Simulation summary

Compound, Symmetry, Case, Method, Remark, Result, expt.
InAlN2, P3m1, -0.5% biaxial strain in the (11-20) plane, GW (G0W0 from r2SCAN), -, calculated minimum direct band gap 2.199 eV, "Al0.5In0.5N (alloy, wurtzite, P63mc): optical gap 2.56 eV (film, sputtered on sapphire, degenerate n-type 10^20-10^21 cm-3, Burstein-Moss shifted)"
IrAg2CuAl4, P3m1, -, SevenNet-0 (machine-learned potential), -, formation energy from the elements -0.31 eV atom⁻¹, -
CoIn2, P4/mmm, -, WC, doubtful: it includes the strain energy of another functional's geometry, formation energy from the elements -0.03 eV atom⁻¹, -
LaCuSi, P63/mmc, at the lattice parameters of LaZnSi, DFT-PBEsol, -, average nearest-neighbor distance ⟨dNN⟩ 2.685 angstrom; ⟨d⟩ from the Cu site to its 3 NNs 2.409 angstrom, -